Computed values

ωB97M-V/SMD//B3LYP-D4 gives the first transition state in the aqueous cleavage of the Si-As bond of Si(OH)3-AsH2 (a cluster model of arsenic-doped silicon) by HF2⁻ (3 further explicit waters, etchant at 1 mol/L, associative path; at this point: Si-F forms) a Wiberg bond index (WBI) for the Si-As bond to the departing group of 0.91, a charge of the central Si in Knizia's intrinsic atomic orbital scheme of 1.60 e, a partial charge on the leaving arsenic from intrinsic atomic orbital analysis of -0.12 e and a Wiberg index of the developing Si···F bond of 0.14.
ωB97M-V//ωB97X-D3(BJ) gives the gas-phase dissociation VO(OiPr) → V(OiPr) + O (remark: not checked against measurements; unsure, as CCSD(T) disagrees) a D_0 of 6.36 eV.
ωB97M-V/C-PCM//B3LYP-D4 gives HF₂⁻-mediated Ge–Si bond scission in the SiGe model cluster Ge(OH)₂F-SiH₃ in water (plus 3 explicit H2O, etchant conc. 1 M, proceeding associatively) (remark: this method missed its lab check; B3LYP-D4 and ωB97M-V disagree, so the saddle may be misplaced; ωB97M-V's barriers for Ge and SiGe are far above those from measured etch rates) a Gibbs free energy barrier at 25 °C (largest rise from the reactants or any preceding minimum) of 145.3 kJ/mol and a decadic logarithm of the Eyring–Polanyi rate per bond in s⁻¹ at 25 °C with etchant at 1 mol dm⁻³ of -12.7.
PBEsol ΔSCF on r²SCAN+rVV10 geometries gives a Cu atom (in C5H7CuO2; bonded to O, and to 3 Ru of the surface) of the adsorbed product of the step Cu(acac)2 → Cu(acac)* + acac* on clean Ru(0001) surface (adsorbate coverage of 0.99 per nm²) (remark: its lab check passed, but had no case like this; its calibration, in a metal, may not carry over; the product may have lower forms; less sure for a transition metal in a compound) a Cu 2p3/2 BE (vs. EF, one-point calibration to experiment) of 932.10 eV.
HSE06 on r²SCAN geometries gives an In atom (bonded to 5 O at 2.06 to 2.25 Å) in low-density a-InGaZnO₄ model with ρ = 5.53 g·cm⁻³ (undefected host, quenched structure no. 7) (remark: such values missed their lab check, which had only other elements; a learned potential made the glass) a C_Q (e²qQ/h) of ¹¹⁵In of 147 MHz.
PBEsol ΔSCF on r²SCAN+rVV10 geometries predicts that a surface Co atom (bonded to 7 Si, and to Sn of the adsorbate; 0.4 Å below the adsorbate-free surface's top heavy atom) beside reacted Sn(NMe2)4 (split into C6H18N3Sn (on Co and Si) and C2H6N (on Si)) on CoSi₂(111) (bare, Si-Co-Si termination) (adsorbate coverage of 0.91 per nm²) (remark: its lab check passed, but had no case like this; other products may be lower) has a Co 2p3/2 binding energy shift relative to the substrate peak of -0.20 eV.
CCSD(T)//PBE0-D3(BJ) predicts that the gas-phase reaction Ge(NEtMe)2 → GeH(NEtMe) + MeN=CHMe (remark: not checked against measurements) has a ΔH^‡(298 K), single step of 153.2 kJ/mol.
binary-encounter-Bethe (BEB) theory on Hartree-Fock orbitals with an ωB97M-V threshold predicts that gaseous BCl2(NCO) (name: dichloro(isocyanato)borane) (remark: not checked against measurements) has a total ionization cross section at an incident electron energy of 12 eV of 0.0400 Å², a total ionization cross section at an incident electron energy of 15 eV of 0.802 Å², a total ionization cross section at an incident electron energy of 20 eV of 3.00 Å², a total ionization cross section at an incident electron energy of 30 eV of 6.65 Å², a total ionization cross section at an incident electron energy of 50 eV of 10.0 Å² and a total ionization cross section at an incident electron energy of 70 eV of 11.0 Å².
rev-vdW-DF2 gives CCO/Co(0001) (remark: this method missed its lab check) an energy of formation from CH₄(g), H₂O(g) and H₂(g) of 2.98 eV.
HSE06 ΔSCF on r²SCAN geometries predicts that an In atom (with a share of the trapped electrons; neighbours O at 2.09, 2.13, 2.18 and 2.41 Å; nearest metal In at 2.86 Å; 1.47 Å from the defect) at an O vacancy (charge 0; the missing O was bonded to 3 In and 1 Ga; nearest metals In at 1.5 Å, In at 1.9 Å, Ga at 2.4 Å, In at 2.8 Å and Zn at 3.2 Å) in In-Ga-Zn oxide (amorphous, 2:1:1 metal atomic ratio) (remark: not checked against measurements; a learned potential made the glass; includes a lasting rearrangement of the glass) has an In 3d core-level shift (CLS) from the mean In binding energy in the pristine film of -0.22 eV.
r²SCAN predicts that an In atom (bonded to 5 O; to 6 O without the defect; 2.29 Å from the defect) at an O vacancy holding one H (charge -1; as H on metal; the missing O was bonded to 3 In and 1 Ga; nearest metals Ga at 1.6 Å, In at 1.7 Å, In at 2.3 Å, In at 2.5 Å and Ga at 3.7 Å) in amorphous In-Ga-Zn oxide (In:Ga:Zn = 3:2:1) (remark: such values missed their lab check, which had only other elements; a learned potential made the glass; it may ionize in a larger cell; metals trap two of the electrons, and in HSE06 such forms are almost never as stable as charge +1) has a C_Q (e²qQ/h) of ¹¹⁵In of -210 MHz and a quadrupolar asymmetry parameter ηQ of 0.27.
r²SCAN predicts that an O atom (bonded to 4 Zn; 3.86 Å from the defect) at interstitial H (charge -1; as a hydroxyl; nearest metals Zn at 2.4 Å, Zn at 2.4 Å, In at 2.6 Å, Zn at 2.7 Å and Zn at 2.7 Å) in In-Ga-Zn oxide (amorphous, 1:3:6 metal atomic ratio) (remark: such values missed their lab check; a learned potential made the glass; metals trap two of the electrons, and in HSE06 such forms are almost never as stable as charge +1) has a ¹⁷O quadrupolar coupling constant C_Q of 2.97 MHz and a quadrupolar asymmetry parameter ηQ of 0.60.
r²SCAN+rVV10 gives a shorted capacitor of polar (Pca21) Hf0.5Zr0.5O2 (001) between Pt(111) electrodes (8 cation planes thick, ordered alloy, fcc Pt strained to fit the film, abrupt single-domain model, polarization counted from cubic fluorite, polarized from bottom to top, with one O moved from the film's outermost layer into the electrode at the top interface, one per 53 Å², neutral cell) (remark: not checked against measurements; the electrode is strained by up to 5.7%) a distance from the vacancy to the nearest Zr atom after relaxation of 2.00 Å, a distance from the vacancy to the nearest Pt atom after relaxation of 1.83 Å, a distance from the vacancy to the nearest O atom after relaxation of 2.47 Å, a distance from the vacancy to the nearest Hf atom after relaxation of 2.11 Å and a distance from the moved O to the nearest Pt (after relaxation) of 1.95 Å.
RPBE//r²SCAN+rVV10 predicts that the reaction Sn (second layer) + Si (top layer) → Sn (top layer) + Si (second layer) (direct exchange between the top two layers; the two bonded atoms swap places directly, with no adatom or vacancy to help) on bare Si(001)-2×1 surface (2.36 nm² supercell) (remark: not checked against measurements; a bare dimer is flat rather than buckled in some state; its electronic state is in doubt) has an E_act of 0.88 eV and a reverse activation energy of 1.37 eV.
harmonic transition-state theory on r²SCAN+rVV10//rev-vdW-DF2 predicts that the reaction H2* → 2 H* on Si-terminated tetragonal MoSi2(112) precovered with 14.5 O per nm² (supercell area of 1.24 nm²) (remark: the same calculation in rev-vdW-DF2 missed its lab check on clean surfaces' barriers; the layer has a lower arrangement that the search missed; the surface itself rearranges; may include a further rebuilding of the surface) has a log10 of the reactive sticking coefficient at 300 °C, neglecting site blocking by the layer of -11.3.
harmonic transition-state theory on rev-vdW-DF2 gives the reaction C6H6* → cyclo[CCHCHCHCHCH]* + H* on Al-terminated Al3Ti(110) (remark: this method missed its lab check on barriers) a log10 of the rate constant of the forward reaction in s⁻¹ at 200 °C of -0.9, a log10 of the rate constant of the forward reaction in s⁻¹ at 300 °C of 1.4, a log10 of the rate constant of the forward reaction in s⁻¹ at 400 °C of 3.1, a log10 of the site-normalized backward rate constant in s⁻¹ at unit coverages, 300 °C of 5.0 and a log10 of the reactive sticking coefficient at 300 °C of -9.6.
scalar-relativistic r²SCAN predicts that an isolated neutral In–Te atom pair (lowest-lying state found, unrestricted orbitals) has a ⟨S²⟩ at 0.8 Å of 3.76, a ⟨S²⟩ at 0.9 Å of 0.76, a ⟨S²⟩ at 1 Å of 0.75, a ⟨S²⟩ at 1.1 Å of 0.75, a ⟨S²⟩ at 1.2 Å of 0.75 and a ⟨S²⟩ at 1.3 Å of 0.75.
r²SCAN+rVV10 gives Be-Ge co-doped wurtzite AlN with 12.5% Be and 12.5% Ge on the cation sites (stress-free, Al₃₆Be₆Ge₆N₄₈ SQS supercell, one configuration) an effective number of nearest neighbors of Al of 3.9, an average length of bonds to Al of 1.882 Å, an effective number of nearest neighbors of Ge of 4.0, an average length of bonds to Ge of 1.865 Å, an effective number of nearest neighbors of Be of 3.9 and an average length of bonds to Be of 1.811 Å.
PBEsol ΔSCF on r²SCAN+rVV10 geometries predicts that a surface W atom (bonded to 10 W, and to N of the adsorbate; 0.1 Å above the adsorbate-free surface's top heavy atom; one of 2 alike) beside the adsorbed product of the step SiMe3(NMe2) → SiMe3* + NMe2* on bare W(110) (coverage 0.88 per nm²) (remark: its lab check passed, but had no case like this; the product may have lower forms) has a W 4f7/2 BE (vs. EF, one-point calibration to experiment) of 31.22 eV and a W 4f7/2 binding energy shift relative to the substrate peak of -0.17 eV.
DD-r²SCAN predicts that a F_O center in polar orthorhombic HfO₂ (Pca2₁) (energetically preferred configuration in each charge state) (remark: not checked against measurements) has a lowest principal value of the defect elastic dipole, q = +1, Fermi energy at the valence-band maximum (expansion positive) of -3.3 eV, an intermediate principal double-force moment of the defect (elastic dipole, positive = expansive), charge +1, Fermi level at the top of the valence band of 1.4 eV and a largest principal elastic dipole component, q = +1, Fermi level referenced to and set at the VBM (positive sign for lattice dilation) of 3.1 eV.
r²SCAN on r²SCAN+rVV10 geometries gives a C atom (in a molecule with no bond to the surface; bonded to 2 H, O and C) of intact adsorbed SiMe3(OEt) on SiO₂ (amorphous, 4.1 surface OH per nm²) (adsorbate coverage of 0.69 per nm²) (remark: one small patch, and a learned potential made the glass; the surface is metastable, as it has a lower form) a ground-state QTAIM charge of C of 0.52 e, a Bader charge on core-ionised C, counting the hole's positive charge of -0.58 e and a change in adsorbate Bader electron population from the ground state to the core-hole state (overestimates electron transfer) of 0.05.
TASK on r²SCAN geometries predicts that InGaZnO₄ (R3m) containing 3.1×10²¹ cm⁻³ of F_O defects (6.25% of O sites) (crystal with Ga and Zn in separate layers, periodic array of neutral dopants, site beside 1 Ga and 3 Zn, at the undoped r2SCAN lattice, site symmetry 3m, no spin-orbit coupling) (remark: not checked against measurements; another form is close in energy, and other methods may prefer it) has a Fermi energy EF above the conduction-band minimum (CBM) of 1.904 eV.
r²SCAN with a full core hole gives an O atom (neighbours Ga at 1.89 Å (which has 4 O), Ga at 1.91 Å (5 O), Zn at 2.14 Å (4 O), In at 2.29 Å (6 O)) in In-Ga-Zn oxide (amorphous, 1:2:1 metal atomic ratio) (quenched structure 3, no defects, broadening of 1 eV, energy axis shifted so the ZnO peak matches experiment) (remark: not checked against measurements; a learned potential made the glass) an absolute height of the 1st of 4 peaks in the oxygen K-edge absorption spectrum of 1.43 Mb, a σ_peak (O K-edge, 2nd of 4 peaks) of 0.80 Mb, an O K-edge XANES intensity at the top of peak 3 of 4 (as a cross section) of 0.62 Mb and an O K-edge NEXAFS peak height (absolute cross section, 4th of 4 peaks) of 0.40 Mb.
ωB97X-D3(BJ) predicts that the vapor-phase oxidative addition (OA) step Co(CO)₃ + HI → CoHI(CO)₃ has an activation entropy at 298 K and 1 bar relative to the separated reactants on the doublet surface of -125.8 J/(mol K) and a ΔE_ZPE (doublet TS minus separated reactants) of 2.5 kJ/mol.
B2GP-PLYP-D3(BJ)//ωB97X-D3(BJ) gives the gas-phase ion-pair formation e⁻ + TiCl3(StBu) → TiCl2(StBu)⁺ + Cl⁻ + e⁻ (remark: not checked against measurements) a thermodynamic energy threshold E_thr at 0 K of 7.86 eV.
r²SCAN+rVV10 gives the 6-cation-layer unsupported (112) slab of anatase TiO₂ (space group I41/amd) (biaxially strained by +2%, no adsorbates) (remark: not checked against measurements; the k-mesh can miss a band edge) a two-surface average ionization energy (IE) of 8.15 eV, an EA (average of both surfaces) of 5.45 eV and a theoretical energy band gap (counting any surface states) of 2.70 eV.
rev-vdW-DF2 predicts that ZrCp2 adsorbed on Si-terminated ZrSi2(021) (axes c < a < b) (remark: this method missed its lab check) has a formation energy w.r.t. Zr(s) + CH₄(g) + H₂(g) of 7.98 eV.
r²SCAN+rVV10//rev-vdW-DF2 gives the process RhH(PF₃)₄(gas) + 9/2 O₃(gas) → Rh(solid) + 4 POF₃(gas) + 9/2 O₂(gas) + 1/2 H₂O(gas) (remark: this method missed its lab check, putting depositions too far uphill) an electronic energy change of the reaction, ΔE of -19.09 eV, a Gibbs free energy change at 200 °C for gaseous reactants and products each at 1 bar of -21.22 eV, a Gibbs free energy change at 300 °C for gaseous reactants and products each at 1 bar of -21.68 eV and a Gibbs free energy change at 400 °C for gaseous reactants and products each at 1 bar of -22.12 eV.
GGA-PBEsol gives Ru3 on θ-TaN(0001) terminated by a full NH layer in place of the next N (remark: an idealized termination; the same calculation in r2SCAN+rVV10 missed its lab check; reactions weren't searched for, so a lower one may exist) an energy of a surface-bond-breaking form relative to the ground-state intact form of -0.64 eV.
binary-encounter-Bethe (BEB) theory on Hartree-Fock orbitals with an ωB97M-V threshold gives gaseous NEt2 (name: diethylaminyl radical) (remark: not checked against measurements) a kiz (Maxwellian, Te = 2 eV) of 1.9e-16 m³/s, a kiz (Maxwellian, Te = 3 eV) of 1.7e-15 m³/s, a kiz (Maxwellian, Te = 5 eV) of 1.3e-14 m³/s and a kiz (Maxwellian, Te = 10 eV) of 7.7e-14 m³/s.
r²SCAN+rVV10//rev-vdW-DF2 gives breakdown of SiBr₂CH₃ already adsorbed on molybdenum (110) into CH₃* and SiBr₂* (remark: not checked against measurements) a ΔEr (each adsorbed species calculated separately) of -1.69 eV.
ωB97M-V//ωB97X-D3(BJ) gives gaseous Ge(SMe)4 (name: tetrakis(methanethiolato)germane) an energy change of the cation on relaxation from the neutral geometry of -0.61 eV.